First-principles data

orthorhombic CsClO2 in Cmcm | DFT-r2SCAN | m*_DOS (electrons): 0.93 m0 | Nc at 300 K: 2.3e+19 per cm³ | energy separation to the next conduction band: 0.18 eV | hole eff. mass: 2.5 m0 | hole density-of-states effective mass: 2.4 m0 | effective density of states at the valence band edge at 300 K: 9.3e+19 per cm³
monoclinic Rb2DyErSe4 in P2/m | r2SCAN+rVV10 | m*_DOS (electrons): 1.2 m0 | Nc at 300 K: 3.3e+19 per cm³ | energy separation to the next conduction band: 0.00 eV | hole eff. mass: 0.70 m0 | hole density-of-states effective mass: 1.4 m0 | effective density of states at the valence band edge at 300 K: 4.2e+19 per cm³
monoclinic CsHg2Br5 in P21/m | r2SCAN+rVV10 | m*_DOS (electrons): 0.44 m0 | Nc at 300 K: 7.3e+18 per cm³ | energy separation to the next conduction band: 0.41 eV | hole eff. mass: 6.1 m0 | hole density-of-states effective mass: 12 m0 | effective density of states at the valence band edge at 300 K: 1e+21 per cm³
hexagonal BaMnO3 in P-6m2 | r2SCAN+U | m*_DOS (electrons): 9.7 m0 | Nc at 300 K: 7.5e+20 per cm³ | separation between the lowest conduction band and the next one of the same spin: 0.00 eV | hole eff. mass: 4.4 m0 | hole density-of-states effective mass: 3.3 m0 | effective density of states at the valence band edge at 300 K: 1.5e+20 per cm³
monoclinic Cd(OH)2 in Cm | DFT-r2SCAN | m*_DOS (electrons): 0.33 m0 | Nc at 300 K: 4.8e+18 per cm³ | energy separation to the next conduction band: 4.45 eV | hole eff. mass: 2.6 m0 | hole density-of-states effective mass: 7.5 m0 | effective density of states at the valence band edge at 300 K: 5.2e+20 per cm³
monoclinic Eu2Co3O8 in C2/m | r2SCAN+U | m*_DOS (electrons): 18 m0 | Nc at 300 K: 1.9e+21 per cm³ | separation between the lowest conduction band and the next one of the same spin: 0.00 eV | hole density-of-states effective mass: 30 m0 | effective density of states at the valence band edge at 300 K: 4.2e+21 per cm³ | E(VB) − E(VB−1) in the spin channel of the valence-band maximum: 0.00 eV
orthorhombic Ba2InAsS5 in Cmc21 | r2SCAN+rVV10 | m*_DOS (electrons): 1.8 m0 | Nc at 300 K: 6.1e+19 per cm³ | energy separation to the next conduction band: 0.00 eV | hole eff. mass: 0.98 m0 | hole density-of-states effective mass: 2.6 m0 | effective density of states at the valence band edge at 300 K: 1e+20 per cm³
cubic Tl2ThTeO6 in Fm-3m | DFT-r2SCAN | m*_DOS (electrons): 0.94 m0 | Nc at 300 K: 2.3e+19 per cm³ | energy separation to the next conduction band: 1.21 eV | hole eff. mass: 0.66 m0 | hole density-of-states effective mass: 1.9 m0 | effective density of states at the valence band edge at 300 K: 6.5e+19 per cm³
monoclinic SrCoPoO5 in C2/c | r2SCAN+U | m*_DOS (electrons): 0.50 m0 | Nc at 300 K: 9e+18 per cm³ | separation between the lowest conduction band and the next one of the same spin: 1.12 eV | hole eff. mass: 20 m0 | hole density-of-states effective mass: 20 m0 | effective density of states at the valence band edge at 300 K: 2.2e+21 per cm³
tetragonal CaAgRuF6 in P42nm | DFT-r2SCAN | m*_DOS (electrons): 30 m0 | Nc at 300 K: 4.1e+21 per cm³ | separation between the lowest conduction band and the next one of the same spin: 0.00 eV | energy of the opposite-spin conduction band minimum above the CBM: 1.22 eV | hole eff. mass: 18 m0 | hole density-of-states effective mass: 13 m0
monoclinic TlAg5F6 in C2/m | DFT-r2SCAN | m*_DOS (electrons): 0.52 m0 | Nc at 300 K: 9.4e+18 per cm³ | energy separation to the next conduction band: 2.37 eV | hole eff. mass: 2.1 m0 | hole density-of-states effective mass: 7.1 m0 | effective density of states at the valence band edge at 300 K: 4.7e+20 per cm³
monoclinic C9H17NO3 in P21 | r2SCAN+rVV10 | m*_DOS (electrons): 11 m0 | Nc at 300 K: 9.4e+20 per cm³ | energy separation to the next conduction band: 0.00 eV | hole eff. mass: 18 m0 | hole density-of-states effective mass: 11 m0 | effective density of states at the valence band edge at 300 K: 9.6e+20 per cm³